First-principles data

PtCu (P-6m2); PBEsol; bulk resistivity at room temperature 4 uOhm cm
Cs2GeBr2F4 (I4/mmm, no. 139); DD-RSH-CAM with spin-orbit coupling; calculated lowest direct band-to-band transition energy minus band gap in DD-RSH-CAM 0.00 eV
KAuSe2 (P4/mbm); derived from G0W0@r²SCAN; calculated absolute difference between the G0W0 band gap and 1.7 eV 0.11 eV
AgBiS2 (Fd-3m, no. 227); an optimally tuned hybrid with spin-orbit coupling; calculated band gap Eg 0.8 eV [experiment: AgBiS2 (cubic distorted rocksalt, Fm-3m): optical gap 0.9 eV (bulk)]
LiScSn2 (P4/mmm, no. 123), element: Sn; r²SCAN, harmonic; r2SCAN rms vibrational amplitude of Sn per Cartesian direction at 298 K 0.098 Å
LaSeBr (Pnma); r²SCAN+rVV10; formation enthalpy -2.3 eV per atom
CsHg2Cl5 (I4/mcm, no. 140); r²SCAN+rVV10; formation enthalpy -1.2 eV per atom
CaScMg6B4 (P3m1, no. 156), wavelength: 700, thickness: 10; r²SCAN, for the best-conducting or the mean polarisation; ħω_p of the lowest plasmon (most conductive polarisation or polarisation average) 6.53 eV
CeCoSi2 (Cmcm); PBEsol; bulk resistivity at room temperature 33 uOhm cm
RuBe3 (I4/mmm, no. 139); r2SCAN; maximum local moment m_max 0.53 μB; magnetization 0.00 T; unsigned degree of spin polarisation at EF 0.0 %; min(E_non-FM) − EFM -5 meV per magnetic atom
NaAlO2 (Pna2_1, no. 33); r2SCAN; ε_inf 2.49; lowest optic-mode frequency ω_opt,min 128 cm⁻¹; maximum phonon frequency ω_max at Γ (with NAC) 923 cm⁻¹; inverse effective dielectric constant (1/ε∞ − 1/ε_0) 0.220
tetragonal LiBO2, gap: G0W0; the Bethe-Salpeter equation (on r²SCAN's bands); BSE-calculated electron–hole binding energy of the lowest-lying spin-singlet exciton 0.669 eV; energy of the first non-dark singlet exciton relative to the lowest singlet 94 meV; energy of the lowest singlet exciton relative to the lowest triplet 73.3 meV
CdSb2O6 (P-31m, no. 162); r²SCAN+rVV10; magnetic moment per atom 0.0 μB/atom
cubic Cs3Sb; r²SCAN+rVV10; volumetric mass density 4.61 g cm⁻³; formation energy ΔEcp relative to the most competing phases 5 meV atom⁻¹; cohesion energy 1.86 eV per atom [experiment: density 4.4 g/cm³ (cubic)]
YbRhIn4 (Pmma, no. 51); PBEsol; direction-averaged CLTE (PBEsol, full QHA, T = 300 K) 16.8 ppm/°C; PBEsol percentage of the other modes' thermal expansion cancelled at 300 K by phonons that stiffen on expansion 0.0 %
Si2O3F2 (Cc, no. 9); r²SCAN+rVV10; magnetic moment per atom 0.0 μB/atom
MgRh4Al3 (P4/mmm, no. 123); PBEsol; magnetic moment per atom 0.0 μB/atom
Bi2MgTeO6 (R-3, no. 148); r2SCAN; volume 15 Å³/atom
LiBa2NiN2 (Pmmm, no. 47); r2SCAN; volume 20 Å³/atom
PbBi2S4 (R-3m, no. 166); r²SCAN+rVV10 (remark: without LO-TO splitting); highest optical phonon frequency at Γ 261 cm⁻¹
SrLaPt2Sb2 (P-3m1), no spin; r2SCAN; calculated band gap Eg 0.0 eV
YCuS2 (P212121); r2SCAN; calculated band gap Eg 1.3 eV
γ-PdCl2, gap: HSE06, wavelength: 589, thickness: 500; an independent-particle absorption spectrum (r²SCAN+rVV10, shifted to HSE06's gap); calculated optical absorption edge minus bandgap 0.64 eV; spread of the absorption onset energy E_onset between polarisations 0.11 eV; α at λ = 589 nm 0.00 per μm; maximum theoretical power conversion efficiency (PCE) of a solar absorber layer 500 nm thick 6.9 %; real part of the complex refractive index at 589 nm 2.51; birefringence value (Δn) at λ = 589 nm 0.601 [experiment: refractive index 2.04 (monoclinic, at 589 nm, middle principal value)]
BaZn2GeSi (I4mm, no. 107); r2SCAN; magnetic moment per atom 0.0 μB/atom